First-principles data

With r2SCAN, we obtain for the hcp yttrium (10-10) surface (P63/mmc) a surface energy of 1.04 J/m2.